DFT results

harmonic transition-state theory on RPBE//rev-vdW-DF2 run on elementary step SiHI3* + * → SiI3* + H* on Cu(111) (remark: it probably has a faster way to split; no saddle was found on the path; further bonds break past the saddle; the reactant is unbound in this method, so this means little) finished: log10 of the forward rate constant in s⁻¹ (200 °C) = 13.0, log10 of the forward rate constant in s⁻¹ (300 °C) = 13.1, log10 of the forward rate constant in s⁻¹ (400 °C) = 13.1
harmonic transition-state theory on optB88-vdW//rev-vdW-DF2 run on elementary step CHCHO* + * → CHCO* + H* on Mo(111) (remark: the same calculation in rev-vdW-DF2 missed its lab check on barriers) finished: log10 of the forward rate constant in s⁻¹ (200 °C) = 6.8, log10 of the forward rate constant in s⁻¹ (300 °C) = 7.8, log10 of the forward rate constant in s⁻¹ (400 °C) = 8.5, log10 of the backward rate constant in s⁻¹ (300 °C, per site at unit coverages) = 4.2
harmonic transition-state theory on r2SCAN+rVV10//rev-vdW-DF2 run on *CH2CCH + *O → *CH2CC + *OH on Ir(211) (remark: the same calculation in rev-vdW-DF2 missed its lab check on barriers) finished: log10 of the forward rate constant in s⁻¹ (200 °C, per site at unit coverages) = -6.0, log10 of the forward rate constant in s⁻¹ (300 °C, per site at unit coverages) = -2.7, log10 of the forward rate constant in s⁻¹ (400 °C, per site at unit coverages) = -0.3, log10 of the backward rate constant in s⁻¹ (300 °C, per site at unit coverages) = -4.4
harmonic transition-state theory on optB88-vdW//rev-vdW-DF2 run on *Co(CH2CHCH2)(CO) → *Co(CH2CHCH2) + *CO on the Si-terminated (111) facet of CoSi2 (remark: the same calculation in rev-vdW-DF2 missed its lab check on barriers) finished: log10 of the forward rate constant in s⁻¹ (200 °C) = 8.5, log10 of the forward rate constant in s⁻¹ (300 °C) = 9.3, log10 of the forward rate constant in s⁻¹ (400 °C) = 9.8, log10 of the backward rate constant in s⁻¹ (300 °C, per site at unit coverages) = 5.4